First-principles data

1. Sc4GeO8 (space group #12): r2SCAN meta-GGA theoretical density 4.073 g/cc, average nearest-neighbour interatomic distance 1.967 Å, a-axis length 12.18 Å, unit-cell edge length b 3.094 Å, unit cell dimension c 9.902 Å, β (conventional cell) 123.8 °
2. CaIrSn intermetallic (space group #129), -1.5% biaxial strain parallel to (001): DFT (PBEsol) density of electronic states g(E) within roughly 0.2 eV on either side of the Fermi level 0.519 states/eV per atom, strain energy 5.517 meV/atom, half-trace of the in-plane stress tensor (compression negative) -2.608 GPa
3. GeSi5 (space group #10): r2SCAN meta-GGA (remark: without LO-TO splitting) highest Γ-point phonon frequency 513 cm-1
4. magnesium cadmium zinc sulfide MgCd2Zn5S8 (space group #156): DFT (PBEsol) electron effective mass 0.17 m_0
5. Mg3Sr intermetallic (space group #225): vdW-DF calculated electronic band gap 0.00 eV
6. tantalum niobium sulfide TaNb5S6 (space group #162), +2% biaxial strain parallel to (0001): HSE06 hybrid DFT V/N 15.6 A^3/atom
7. BaHfP2O8 (space group P-3m1), +1.5% biaxial strain in the (0001) plane: HSE06 hybrid DFT calculated lowest direct band-gap energy E_dir 6.138 eV
8. zirconium platinum hydride Zr2PtH2 (space group #139): HSE06 hybrid DFT (remark: without LO-TO splitting) highest Γ-point phonon frequency 1157 cm-1